Computed values

According to DFT-PBEsol, monoclinic Al<sub>2</sub>B<sub>2</sub>AsBi<sub>3</sub> (space group C2, no. 5) has a G<sub>Hill</sub> of 39.38 GPa, an isotropic Young's modulus in the Voigt–Reuss–Hill (VRH) scheme of 98.54 GPa, a Poisson's ratio (Voigt–Reuss–Hill average) of 0.251, an aggregate compressional wave velocity V<sub>P</sub> of 4.145 km s⁻¹, a S-wave velocity of the polycrystalline material of 2.390 km s⁻¹ and a Debye temperature from elastic constants of 276.2 K.
At the DFT-HSE06 level, tetragonal SnPbIn<sub>2</sub>Rb<sub>2</sub> (space group P4mm, no. 99) shows a G<sub>Hill</sub> of 9.17 GPa, an isotropic Young's modulus in the Voigt–Reuss–Hill (VRH) scheme of 23.36 GPa, a single-crystal elastic constant C11 of 36.50 GPa, a single-crystal elastic constant C12 of 20.33 GPa, a single-crystal elastic constant C13 of 8.16 GPa and a single-crystal elastic constant C33 of 20.86 GPa.
At the MACE-MPA-0 (machine-learned potential) level, orthorhombic ZnNi<sub>4</sub>La (space group Cmmm, no. 65) shows a G<sub>Hill</sub> of 49.31 GPa, an isotropic Young's modulus in the Voigt–Reuss–Hill (VRH) scheme of 129.6 GPa, a Poisson's ratio (Voigt–Reuss–Hill average) of 0.314, an aggregate compressional wave velocity V<sub>P</sub> of 4.727 km s⁻¹, a S-wave velocity of the polycrystalline material of 2.460 km s⁻¹ and a Debye temperature from elastic constants of 333.0 K.
At the N12 level, In2PSb (space group R3m) shows a G<sub>Hill</sub> of 25.40 GPa, an isotropic Young's modulus in the Voigt–Reuss–Hill (VRH) scheme of 65.35 GPa, a single-crystal elastic constant C11 of 87.58 GPa, a single-crystal elastic constant C12 of 34.73 GPa, a single-crystal elastic constant C13 of 28.37 GPa and a single-crystal elastic constant C33 of 100.7 GPa.